First-principles data

| compound | space group | case | theory | result |
|---|---|---|---|---|
| hcp Gd | #194 | (0001)-oriented surface, film thickness 8.7 Å | WC | magnetic moment per atom 7.83 μ_B/atom |
| trigonal Cd₄Hg₂SSe₅ | #156 | P substitutional on Se (PSe) (site 5 of 5), substituted fraction x = 1/15 | DFT-LDA | energy of substitution 1.74 eV |